Within LDA, As substituting for Si in Ge3Si [R-3] (1 in 16) (remark: doubtful: it includes the strain energy of another functional's geometry) is found to have an energy of substitution of 0.07 eV. A Cu_Pd center (next to 8 Pd and 4 Te) in Au2Pd5Te [C2/m] (1 out of 20) was studied in PBEsol, where its energy of substitution equals -0.01 eV. Within r²SCAN, a Cl_Se center (site 1 of 5) in Cd8Se5Te3 [Pm] (1 out of 10) (remark: doubtful) is found to have an energy of substitution of 0.68 eV. A Sb_Sn center in SnZnTi2 [P4/mmm] (1 out of 8) was studied in SOGGA11, where its energy of substitution equals -0.03 eV. Within MACE-MPA-0 (machine-learned potential), In substituting for Bi in YbAgBi [P63mc] (1 in 12) is found to have an energy of substitution of 0.90 eV. A Fe_Sn center in tetragonal SnO (1 out of 16) was studied in mBEEF (remark: doubtful: it includes the strain energy of another functional's geometry), where its energy of substitution equals 0.51 eV. A Zn_Ge center (next to 4 Ge, 1 Nb, 5 Si and 4 Ti) in NbTi3Ge5Si3 [P2] (1 out of 15) was studied in PBEsol, where its energy of substitution equals 0.68 eV. Within r2SCAN+rVV10, a F_C center (next to 6 W) in W3Ti2C2N3 [P3m1] (1 out of 8) (remark: doubtful: it includes the strain energy of another functional's geometry) is found to have an energy of substitution of 2.79 eV. Within PBEsol, a Si_In center (next to 12 Cu, 3 In and 1 Mg) in In3Cu8Mg [P3m1] (1 out of 9) is found to have an energy of substitution of 0.63 eV. Cd substituting for Ag in RbAgZnSe2 [C2/m] (1 in 6) was studied in PBEsol, where its energy of substitution equals 0.77 eV. Within MACE-MPA-0 (machine-learned potential), a B_Ge center (site 4 of 5) in SnGe9 [Cm] (1 out of 27) is found to have an energy of substitution of 1.24 eV. A Zn_Al center in AlMo6Ti [Pm-3] (1 out of 4) was studied in PBEsol, where its energy of substitution equals 0.84 eV.